Calculated properties

Q: What does DFT-r2SCAN give for the point defect Al_Si in titanium monosilicide in Pnma?
A: The Bader charge on Al is 0.28 e, the Al magnetic moment is 0 μB, the defect relaxation volume is 3.9 Å³, the shortest Al-Si interatomic distance is 2.42 Å and the shortest Al-Ti interatomic distance is 2.60 Å.

Task: estimate the r2SCAN+rVV10 on r2SCAN geometries result for the recoil ejection of H3O from the surface of HfO₂(-111) (monoclinic), bare slab with 10.7 HBr per nm² added (outward-normal kick to the whole H₃O, not covalently bound, O 1.57 Å below the topmost atom, 1.31 nm² surface cell at 0 K) (remark: not checked against measurements; it's an ion on the surface but leaves neutral, so this includes moving an electron).
Answer: E_removal (neutral H₃O to infinite separation, unrelaxed) 5.62 eV

Q: What does r2SCAN molecular dynamics give for the recoil ejection of ZnF from the surface of rearranged amorphous InGaZnO₄ with OH, then modified by adding 5.2 HF per nm² (Zn at z_top − 3.80 Å (z_top = highest atom), ZnF kicked as one unit along the outward normal with its shared ligands, bonded to the surface via 3 Zn-O, 1 Zn-F and 1 F-Zn, A = 1.16 nm², T = 0 K, 10.98 eV recoil, single trajectory, fragment = kicked atoms + ligands that went with them − any that came off) (remark: may be off, as the trajectory didn't conserve energy well; a learned potential made the glass)?
A: The departing fragment's kinetic energy normal to the surface at 10.3 fs is 10.12 eV, the departing fragment's kinetic energy normal to the surface at 22.3 fs is 8.14 eV, the departing fragment's kinetic energy normal to the surface at 34.3 fs is 6.34 eV, the departing fragment's kinetic energy normal to the surface at 48.05 fs is 4.90 eV, the departing fragment's kinetic energy normal to the surface at 64.29 fs is 3.78 eV and the departing fragment's kinetic energy normal to the surface at 80.79 fs is 3.04 eV.

Task: estimate the PBEsol on HSE06 geometries result for Sn on P's site in zinc-blende GaP in F-43m (charge +1, spin 1, about C3v symmetry, nucleus: P with 4 Ga at 2.34 to 2.38 Å, 3.88 Å from the atom with the most spin, mean of 6 alike) (remark: the ground state is unsure; the isotropic part lacks core polarization; in a test radical the isotropic part was over 25% off the all-electron value).
Answer: isotropic ³¹P hyperfine coupling constant 17.4 MHz and ³¹P anisotropic hyperfine coupling constant b (A∥ = a + 2b) 11.6 MHz

Q: What does DFT-PBEsol give for the open step along [11-2] on the Ti-ended (111) surface of titanium nitride in Fm-3m (unreconstructed single-layer step, (7 11 9) vicinal, 13.4 Å terraces, second-lowest-energy PBEsol edge termination at midway chemical potentials, least-coordinated atom Ti with 2 neighbours, stoichiometric) (remark: such dipoles came out smaller than the few measured ones)?
A: The step-induced dipole moment μ per edge repeat (μ > 0 lowers the work function) is 1.042 D.

Task: estimate the RPBE + harmonic transition-state theory on rescaled r2SCAN geometries and vibrations result for Sᵢ diffusion in tungsten disilicide in I4/mmm (transport along [001], the axis of lowest mobility) (remark: not checked against measurements; most of the impurity would be trapped at vacancies, so a measured diffusivity would be lower).
Answer: log10 diffusivity (m²/s, T = 100 °C) -31.4, log10 diffusivity (m²/s, T = 400 °C) -19.7, log10 diffusivity (m²/s, T = 800 °C) -14.2, diffusion activation energy Q (from the slope of the Arrhenius plot at 400 °C) 1.95 eV and log10 of the diffusion pre-exponential factor D_0 (m²/s) at 400 °C -5.1

Q: What does RPBE on r2SCAN geometries give for Mn on Hf's site at the I2 stacking fault on (0001) in hafnium in P6₃/mmc (remark: not checked against measurements)?
A: The E_seg at the site nearest the fault plane, negative for binding is -0.063 eV and the segregation energy at the lowest-energy site near the fault (negative = bound) is -0.097 eV.

Task: estimate the TASK on r2SCAN geometries result for Hf-doped Zn₂SnO₄ (P₄₁₂₂), 6.25% Hf_Zn, 1.5×10²¹ cm⁻³ (dopants: neutral and periodic, site neighbors: 6 O, lattice: undoped r2SCAN, site symmetry: 2, SOC: off) (remark: the same calculation in HSE06 missed its lab check; another form is close in energy, and other methods may prefer it).
Answer: Moss–Burstein shift from rigid-band filling of the pure host to the same electron concentration 1.800 eV, rigid-band electron optical effective mass of the undoped host at equal carrier density 0.619 m_0 and unscreened ħω_p (undoped host, rigid bands, same electron concentration) 2.62 eV

Task: estimate the LC-ωPBE-D3(BJ)/SMD//B3LYP-D4 result for HF-mediated aqueous cleavage of the Si-O bond, deposited-SiO₂ cluster model Si(OH)₃-OC₂H₅ (3 additional explicit water molecules, 1 M etchant, associative mechanism) (remark: this method missed its lab check).
Answer: ΔG‡ at 25 °C (maximum rise in G from the reactants or any prior minimum) 70.4 kJ mol⁻¹ and per-bond log10 TST rate (rate in s⁻¹) for 1 M etchant at T = 25 °C 0.5

Task: estimate the harmonic transition-state theory on rev-vdW-DF2 result for the dissociation of adsorbed (CH₃)₂NNH₂ into adsorbed CH₃N(CH₂)NH₂ and H on Cl-precovered Ru(0001) (5.9 Cl atoms per nm²) (slab area 1.02 × 10⁻¹⁴ cm² per cell) (remark: this method missed its lab check on clean surfaces' barriers; any barrier to entering the layer is left out; may be too fast, as any rise to the separated fragments isn't counted).
Answer: log10(s_r) at 300 °C, with s_r the reactive sticking coefficient without blocking by the layer 0.0

Task: estimate the transition-state theory on r2SCAN-D4//PBE0-D3(BJ) with Lindemann falloff result for the gas-phase reaction BH2N(C(CH3)(NCH3))(CH3) → CH3NC(CH3)NCH2 + BH3 (remark: the same calculation in ωB97M-V missed its lab check on main-group rates; the saddle lies below the separated products).
Answer: decadic logarithm of the maximum rate coefficient in s⁻¹ at 300 °C in 100 Pa of N₂ -6.8

Task: estimate the DD-RSH-CAM result for the point defect Ce_Hf in HZO in Cmmm (remark: this charge state isn't settled).
Answer: d_min(Ce–O), q = -1 2.28 Å, Ce dopant offset from the lattice site at q = -1 0.00 Å, d_min(Ce–O), q = -2 2.22 Å and Ce dopant offset from the lattice site at q = -2 0.06 Å